Calculated properties

intermetallic Mo2Rh in Fm-3m / r2SCAN / density of states within about 0.2 eV of the Fermi level: 1.013 states/eV per atom / mean Fermi velocity: 3.872 10⁵ m/s
WS2, sheet, +6% uniaxial strain along a shortest lattice vector / LDA / density of states within about 0.2 eV of the Fermi level: 0.366 states/eV per atom
intermetallic Nb2RuAg in P4/mmm / vdW-DF2 / density of states within about 0.2 eV of the Fermi level: 1.082 states/eV per atom / mean Fermi velocity: 3.423 10⁵ m/s
WSnS3Se in P3m1, ε_biax = +2% in the (0001) plane, all other strains zero / r2SCAN+rVV10 / density of states within about 0.2 eV of the Fermi level: 0.221 states/eV per atom